DFT results

r²SCAN gives monoclinic CuAsO2 (C2) (remark: signs depend on the cell's orientation) a Pockels coefficient (r52) of -0.55 pm/V and a Pockels coefficient (r22) of -0.52 pm/V.
r²SCAN predicts that YScCF2 (P3m1) (remark: signs depend on the cell's orientation) has a Pockels coefficient (r22) of -3.40 pm/V, a Pockels coefficient (r33) of -2.17 pm/V, a Pockels coefficient (r51) of 1.67 pm/V and a Pockels coefficient (r13) of 0.82 pm/V.
r2SCAN and r2SCAN+rVV10 predicts that hexagonal cadmium(II) telluride (remark: signs depend on the cell's orientation) has a Pockels coefficient (r33) of -6.10 pm/V, a Pockels coefficient (r13) of 2.82 pm/V and a Pockels coefficient (r51) of 2.63 pm/V.
r2SCAN and r2SCAN+rVV10 gives AuBrF6 (P21) (remark: signs depend on the cell's orientation) a Pockels coefficient (r12) of 2.42 pm/V, a Pockels coefficient (r32) of 1.35 pm/V, a Pockels coefficient (r43) of 0.87 pm/V, a Pockels coefficient (r63) of -0.69 pm/V, a Pockels coefficient (r61) of -0.61 pm/V and a Pockels coefficient (r22) of -0.48 pm/V.
r²SCAN predicts that monoclinic Zr2TiSnO8 (P2) (remark: signs depend on the cell's orientation) has a Pockels coefficient (r63) of -0.34 pm/V and a Pockels coefficient (r52) of 0.25 pm/V.
r2SCAN and r2SCAN+rVV10 gives monoclinic stannous phosphite (SnHPO3) (Cc) (remark: signs depend on the cell's orientation) a Pockels coefficient (r53) of 3.00 pm/V, a Pockels coefficient (r33) of 2.55 pm/V, a Pockels coefficient (r51) of 2.32 pm/V, a Pockels coefficient (r31) of 2.31 pm/V, a Pockels coefficient (r11) of 1.91 pm/V and a Pockels coefficient (r13) of 1.74 pm/V.
r²SCAN predicts that rhombohedral Li2TaNbO6 (R3) (remark: signs depend on the cell's orientation) has a Pockels coefficient (r33) of 26.8 pm/V, a Pockels coefficient (r51) of 14.5 pm/V, a Pockels coefficient (r13) of 8.76 pm/V, a Pockels coefficient (r22) of 3.90 pm/V, a Pockels coefficient (r11) of -0.56 pm/V and a Pockels coefficient (r41) of 0.01 pm/V.
r²SCAN predicts that trigonal YCuSe2 (P3m1) (remark: signs depend on the cell's orientation) has a Pockels coefficient (r33) of 2.68 pm/V, a Pockels coefficient (r22) of -2.21 pm/V, a Pockels coefficient (r51) of 1.06 pm/V and a Pockels coefficient (r13) of 0.49 pm/V.